{"formula": "α-cristobalite SiO2(101) with 4.9 single silanols per nm²", "case": "band of the bend of OH bonded to Si (mixed with the motion of the slab's own bonds; Si-O stretch of OH bonded to Si; the higher in wavenumber of 2 such; 5 modes per cell) at the reacting site before the step O-H* + MoOCl4 → O-MoOCl3* + HCl, 1.6 nm² cell", "xc": "r2SCAN+rVV10", "remark": "not checked against measurements", "infrared intensity per cell for polarization perpendicular to the surface [km/mol]": 190}
{"formula": "gas-phase dissociative electron attachment e⁻ + GeEt2Cl2 → GeEtCl2⁻ + C2H5", "xc": "B2GP-PLYP-D3(BJ)//ωB97X-D3(BJ)", "remark": "not checked against measurements", "E_th (thermochemical, 0 K) [eV]": 0.41}
{"formula": "Si", "case": "Mg at an interstitial site, μ_tot(q = +1) = 1 μB, μ_tot(q = 0) = 0 μB", "xc": "HISS", "remark": "depends on the cell's size; such values missed their lab check", "reorganisation energy λ for q = +1, starting at the q = 0 equilibrium geometry [eV]": 0.00, "dimensionless Huang–Rhys coupling constant S for the defect relaxing in charge state +1 from its charge 0 geometry": 0.09, "effective phonon energy ħΩ in charge state +1, along the +1/0 configuration coordinate [meV]": 35, "reorganisation energy λ for q = 0, starting at the q = +1 equilibrium geometry [eV]": 0.00, "dimensionless Huang–Rhys coupling constant S for the defect relaxing in charge state 0 from its charge +1 geometry": 0.094, "effective phonon energy ħΩ in charge state 0, along the +1/0 configuration coordinate [meV]": 34}
{"formula": "amorphous InGaZnO4", "case": "Ga atom (bonded to 4 O; 3.70 Å from the defect) at interstitial H (charge +1; as a hydroxyl; nearest metals In at 2.4 Å, In at 2.6 Å, Ga at 2.9 Å, In at 3.0 Å and Ga at 3.1 Å)", "xc": "DFT-r2SCAN", "remark": "not checked against measurements; a learned potential made the glass; without the cell's charged background, about 0.2 eV higher per unit of positive charge; with the core hole its sign may differ", "Ga 1s BE shift (initial state only) vs. mean Ga BE of the defect-free film [eV]": 0.14, "initial-state Ga 1s core-level binding energy shift relative to the same atom in the defect-free structure [eV]": 0.07}
{"formula": "bare Mo(110) against amorphous Si3N4 having 4.3 NH2 and 4.3 NH sites per nm²", "case": "initial uptake of Mo(CO)6 after the inhibitor trimethoxy(phenyl)silane (100 Pa; a layer with a one-molecule gap in each cell wherever it stays), P_prec = 10 Pa", "xc": "transition-state theory on r2SCAN+rVV10 (no better than guessing on published processes)", "remark": "this method missed its lab check on sticking probabilities; first steps on ideal surfaces, not a film's selectivity; one patch of a glass that a learned potential made; the slab has a lower form; this approach missed its lab check on selectivity; uptake on Mo(110) may be too high", "log10 of the uptake rate ratio of Mo(110) to Si3N4 at 150 °C": 11.8, "log10 of the uptake rate ratio of Mo(110) to Si3N4 at 250 °C": 10.3, "log10 of the uptake rate ratio of Mo(110) to Si3N4 at 350 °C": 9.3}
{"formula": "bare MgO(100)", "case": "C atom (bonded to 3 H and C; one of 2 alike) of intact adsorbed ZnEt2, coverage 0.71 per nm²", "xc": "r2SCAN ΔSCF on r2SCAN+rVV10 geometries", "remark": "not checked against measurements", "core-level C 1s binding-energy shift (relative to C bonded to 3 H and C in gaseous ZnEt2) [eV]": -1.33, "initial-state part of the C 1s shift (relative to C bonded to 3 H and C in gaseous ZnEt2) [eV]": -0.39, "final-state (screening) part of the C 1s shift (relative to C bonded to 3 H and C in gaseous ZnEt2) [eV]": -0.94}
{"formula": "cubic Y2O3", "case": "F–vacancy defect pair (F_O–V_Y), charge state -2, at the Y site with 6 O neighbors at 2.28 Å", "xc": "DFT-r2SCAN", "atoms-in-molecules (AIM) charge of one oxygen atom 2.6 Å from the defect's center [e]": -1.42, "atoms-in-molecules (AIM) charge of one oxygen atom 2.7 Å from the defect's center [e]": -1.42, "atoms-in-molecules (AIM) charge of one yttrium atom 2.7 Å from the defect's center [e]": 2.21, "atoms-in-molecules (AIM) charge of one yttrium atom 2.8 Å from the defect's center [e]": 2.19, "atoms-in-molecules (AIM) charge of one yttrium atom 3.0 Å from the defect's center [e]": 2.20, "average Bader charge of 2 O atoms 3.1 Å from the defect center [e]": -1.42}
{"formula": "Ge", "case": "N–Si defect pair (N_Ge–Si_Ge), at the experimental lattice parameters, charge state +1, C_3v symmetry", "xc": "RPBE", "defect bond length d_N-Si from a single-k-point calculation in the 64-site supercell [Å]": 1.912}